Calculated properties

## surface reaction CC(O)O_ads → CO₂_ads + C_ads over Ru(0001)
rev-vdW-DF2 results
remark: not checked against measurements
reaction energy with each species adsorbed separately: -0.34 eV

## surface decomposition of Al(CH₃)₃F* to Al(CH₃)₃* + F* on the Al termination of RuAl(100)
RPBE//rev-vdW-DF2 results
remark: this method puts whole depositions too far uphill
reaction energy with each species adsorbed separately: -0.05 eV

## a-HfO₂ with a surface OH coverage of 6.7 per nm², reaction Ru(tmm)(CO)3 → Ru(tmm)(CO)2* + CO (Ru(tmm)(CO)3 = tricarbonyl(trimethylenemethane)ruthenium) at a full inhibitor layer of (dimethylamino)trimethylsilane (bound by SiMe3(NMe2) + H* → SiC3H9* + C2H7N; 2.5 per nm²), less one molecule per cell,, surface cell area 1.19 nm²
r2SCAN+rVV10 results
remark: not checked against measurements; one patch of a glass that a learned potential made
final-state energy with products adsorbed, relative to reactants at infinite separation: 0.53 eV
net reaction energy with reactants and products at infinite separation: 0.79 eV

## dissociation of adsorbed CH₃CH₂CH₂CH into adsorbed CH₃CH₂CH₂C and H on the N/Ti-terminated TiN(100) surface
RPBE//rev-vdW-DF2 results
remark: not checked against measurements
reaction energy with each species adsorbed separately: 0.74 eV

## organosilicate glass (SiCOH) with 25% of the bridging O atoms replaced by CH₂ (Si₃₂C₁₆O₄₈H₃₂ supercell), reaction Si-O + H2 → Si-H + H-O of one molecule with one Si-O bond, at one Si–O–Si linkage of 162°, 1.62 Å breaking bond selected for a low-energy final state, target Si bonded to 4 O, leaving O to 2 Si
r2SCAN on r2SCAN+rVV10 geometries results
remark: the same calculation in r2SCAN+rVV10 missed its lab check on reaction energies; the glass is a bond-switching model
ΔE_r with respect to the isolated gas molecule and the empty glass host (exothermic if < 0): 0.90 eV

## surface decomposition of C₂H₄* to CH₂CH* + H* on the Si termination of Mo₃Si(110)
optB88-vdW//rev-vdW-DF2 results
remark: not checked against measurements
reaction energy with each species adsorbed separately: 0.20 eV

## surface decomposition of Al(CH₃)BrCl* to Al(CH₃)Cl* + Br* on the Al termination of Al₃Ta(110)
r2SCAN+rVV10//rev-vdW-DF2 results
remark: this method puts whole depositions too far uphill
reaction energy with each species adsorbed separately: 0.45 eV

## W(110) (clean surface), reaction [C5H7O2]* + MoCl5 → Cl* + [C5H7O2]MoCl4* at a full inhibitor layer of acetylacetone (enol) (bound by Hacac → C5H7O2* + ½ H2; 2.7 per nm²), surface cell area 1.48 nm²
optB88-vdW//r2SCAN+rVV10 results
remark: not checked against measurements; other bonds change too
final-state energy with products adsorbed, relative to reactants at infinite separation: -1.48 eV

## 4H-SiC(0001) with H on all other sites, reaction C2H5* → H* + C2H4(g) (β-hydride elimination; the group's β H atom goes to the Si atom that bore the alkyl) at two neighbouring top atoms (Si-C2H5 and Si-H), 0.98 nm² supercell
r2SCAN+rVV10 results
remark: not checked against measurements
reaction energy ΔE_r to the isolated products: 1.45 eV
reaction energy to the adsorbed products, before desorption: 1.31 eV
energy of desorption of the gaseous product: 0.13 eV

## Si0.5Ge0.5(100)-(2×1), with one Cl on each dimer atom, etch step (*Si)GeCl3 → *SiCl + GeCl2(g) (GeCl2 leaving; once the site has reacted with 2 Cl2), at a site where one Ge atom starts bonded to Cl at 2.17, Cl at 2.17, Cl at 2.17, Si at 2.52 Å, 1.22 nm² cell
rev-vdW-DF2//r2SCAN+rVV10 results
remark: not checked against measurements; includes the strain of a crowded layer; one random arrangement of the alloy
energy change of the step to separated products, at the best site found: -0.48 eV
reaction energy to the adsorbed products, before desorption: -0.73 eV

## the reaction cyclo[CCCCHCH]* → CCHCHCC* on Al/Ir-terminated IrAl(110)
RPBE//rev-vdW-DF2 results
remark: not checked against measurements
reaction energy with each species adsorbed separately: -0.99 eV

## amorphous Si3N4 with 4.3 NH2 and 4.3 NH per nm², reaction [C2H3O2]* + Hf(OtBu)4 → OtBu* + [C2H3O2]Hf(OtBu)3 (Hf(OtBu)4 = tetrakis(tert-butoxo)hafnium) at a full inhibitor layer of acetic acid (bound by AcOH + NH2* → C2H3O2* + NH3; 4.3 per nm²), 1.16 nm² cell
r2SCAN+rVV10 results
remark: not checked against measurements; its edge-sharing tetrahedra may be unusually reactive; one patch of a glass that a learned potential made; the slab has a lower form
final-state energy with products adsorbed, relative to reactants at infinite separation: -0.74 eV
net reaction energy with reactants and products at infinite separation: -0.11 eV

## conversion of the ring species cyclo[C(CHCH)CCHCHCH]* to cyclo[C(CHC)CCHCHCH]* with release of H* onto Rh(211)
r2SCAN+rVV10//rev-vdW-DF2 results
remark: not checked against measurements; the slab's lower magnetic state isn't used
reaction energy with each species adsorbed separately: -0.16 eV

## conversion of the ring species cyclo[C(CHCH)CCHCHCHCH]* to cyclo[C(CHCH)CCCHCHCH]* with release of H* onto Mo(321)
RPBE//rev-vdW-DF2 results
remark: not checked against measurements
reaction energy with each species adsorbed separately: -1.05 eV

## dissociation of adsorbed AlBr₃ into adsorbed AlBr₂ and Br on the Al/Sc-terminated Al₃Sc(111) surface
r2SCAN+rVV10//rev-vdW-DF2 results
remark: this method puts whole depositions too far uphill
reaction energy with each species adsorbed separately: -0.23 eV

## CH₃CH(ads) → CH₃(ads) + CH(ads) on RhSi(011) with Si termination, MnP structure type, axes b < a < c
optB88-vdW//rev-vdW-DF2 results
remark: not checked against measurements
reaction energy with each species adsorbed separately: 0.40 eV

## clean AlN(0001̄)-(2×2) surface with Al adatoms, reaction In(CH3)3(g) → In(CH3)2* + CH3* (dissociative adsorption; In(CH3)2 goes to the N rest atom and CH3 to the Al adatom) at an adatom and the nearest rest atom (bare Al and bare N), 1.00 nm² supercell
HSE06-D3(BJ)//r2SCAN+rVV10 results
remark: not checked against measurements
reaction energy at the most stable site found, from separated reactants to product: -2.68 eV

## reaction SiHF* → SiF* + H* on Ru/Si-terminated CsCl-type RuSi(110)
r2SCAN+rVV10//rev-vdW-DF2 results
remark: not checked against measurements
reaction energy with each species adsorbed separately: -0.03 eV

## CHNH₂* → CHNH* + H* on the Mo/N-terminated β-Mo₂N(001) surface
r2SCAN+rVV10//rev-vdW-DF2 results
remark: not checked against measurements
reaction energy with each species adsorbed separately: -0.59 eV

## the reaction CCH2CH2C* → CCH2CHC* + H* on Ir(111)
rev-vdW-DF2 results
remark: not checked against measurements
reaction energy with each species adsorbed separately: 0.28 eV

## Co(0001) (clean surface), reaction Ru(EtCp)2 → Ru(EtCp)* + EtCp* (Ru(EtCp)2 = bis(ethylcyclopentadienyl)ruthenium) at a full inhibitor layer of aniline (bound by aniline → C6H6N* + ½ H2; 2.0 per nm²), less one molecule per cell,, surface cell area 1.47 nm²
r2SCAN+rVV10 results
remark: not checked against measurements
final-state energy with products adsorbed, relative to reactants at infinite separation: -1.67 eV

## the reaction CoH(PF2)(PF3)* → Co(PF2)(PF3)* + H* on Al/Co-terminated CoAl(110)
r2SCAN+rVV10//rev-vdW-DF2 results
remark: this method puts whole depositions too far uphill; the slab's lower magnetic state isn't used
reaction energy with each species adsorbed separately: 0.05 eV

## cyclo[CH(SiI₃)CHCHCHCH](ads) → C5H5(ads) + SiI₃(ads) over Si-terminated NiSi₂ (111)
rev-vdW-DF2 results
remark: not checked against measurements
reaction energy with each species adsorbed separately: -0.33 eV

## otherwise H-terminated Si(110), reaction SnCl2(g) → SnCl2* (addition to dangling bonds; the Sn atom bridges the two sites) at two bonded surface atoms (bare Si and bare Si), 1.25 nm² supercell
r2SCAN+rVV10 results
remark: not checked against measurements
reaction energy with the separated reactants as the zero of energy, to the product: -1.28 eV

## OH-terminated amorphous Ta₂O₅ (4.7 OH/nm²), reaction O-H* + O-Hf(NMe2)3* → (O)2Hf(NMe2)2* + HNMe2 (later ligand exchange; following O-H* + Hf(NMe2)4 → O-Hf(NMe2)3* + HNMe2; the grafted Hf is bonded to one O and one OH of the surface), 1.27 nm² supercell
r2SCAN+rVV10 results
remark: not checked against measurements; one patch of a glass that a learned potential made; the initial surface has a lower form
reaction energy ΔE_r to the isolated products: 0.71 eV
ΔE_r at the best site identified, products at infinite separation: -0.23 eV
reaction energy to the adsorbed products, before desorption: -1.11 eV

## fluorinated monoclinic ZrO2(-111), with 18.0 F per nm², etch step *ZrF5 + HCl(g) → *ZrF5-Cl + H (on 1 O) (HCl splitting its H-Cl bond), cell area 1.33 nm²
r2SCAN+rVV10 results
remark: not checked against measurements; a surface atom is also pulled from its site; other bonds change too; the product isn't quite the equation's; the surface is metastable, as it has a lower form
product energy minus the sum of the isolated reactant energies: 0.89 eV

## reaction cyclo[C(CH3)(SiH)CHCHCHCH]* → (MeCp)* + SiH* on Sc/Si-terminated ScSi(010) (axes c < a < b)
rev-vdW-DF2 results
remark: not checked against measurements; the program warned about an electronic state
reaction energy with each species adsorbed separately: -1.61 eV

## dissociation of adsorbed SiCl₂F₂ into adsorbed SiClF₂ and Cl on the Co/Si-terminated CoSi(100) surface
optB88-vdW//rev-vdW-DF2 results
remark: not checked against measurements; an adsorbed state has a lower form, perhaps behind a barrier
reaction energy with each species adsorbed separately: -1.07 eV

## reaction Mo((CH3)3CN)(N(CH3)2)* → Mo(N(CH3)2)* + (CH3)3CN* on Si-terminated hexagonal MoSi2(10-11)
rev-vdW-DF2 results
remark: this method puts whole depositions too far uphill
reaction energy with each species adsorbed separately: -0.40 eV

## dissociation of adsorbed HCN into adsorbed CH and N on the Ni/Si-terminated NiSi(111) surface
r2SCAN+rVV10//rev-vdW-DF2 results
remark: not checked against measurements
reaction energy with each species adsorbed separately: -0.08 eV

## surface decomposition of CH₃NCH₂* to CH₃NCH* + H* on the Si termination of TiSi₂(111) in the C54 phase
RPBE//rev-vdW-DF2 results
remark: not checked against measurements
reaction energy with each species adsorbed separately: 0.25 eV

## cleavage of CH₃NH* into CH₃* and NH* on δ-Ni₂Si(100) terminated by Ni (axis convention b < a < c)
RPBE//rev-vdW-DF2 results
remark: not checked against measurements
reaction energy with each species adsorbed separately: 0.40 eV